[DFT-PBEsol] cubic Al (aluminium) (No. 225), antimony atoms randomly occupying aluminum lattice sites, concentration of 2.9 per 100 host sites: RMS atomic displacement from lattice sites = 0.08 Å, ε₁,max over all cells, relative to the perfect crystal at equal volume, ±2 points = 0.4 %